CH₃Br(ads) → CH₃(ads) + Br(ads) on Al₃Sc(111) with mixed Al/Sc termination / RPBE//rev-vdW-DF2 (remark: not checked against measurements) / ΔrE for separately adsorbed species: -1.41 eV